Simulation summary

| crystal | symmetry | case | functional | result |
|---|---|---|---|---|
| Sr2AuZn3 | Fmmm, orthorhombic | Ga on the Zn site (Ga_Zn) (site 2 of 2), 1 out of 18 | PET-OMat-S (machine-learned potential) | ΔE_sub -0.3 eV |
| ScTiCo2 | P4/mmm | (110) surface, 8.4 Å film | DFT (LDA) | work function Φ 4.3 eV |
| Ti5Ta3N4 | P4mm | W substituting for Ti (site 1 of 5), 1 in 20 | BEEF-vdW | density of electronic states g(E) within roughly 0.4 eV on either side of the Fermi level 0.707 states/eV per atom |
| Na3AuO2 (100) | P42/mnm, tetragonal | 9.7-Å-thick slab | DFT-HSE06 | EA 1.8 eV |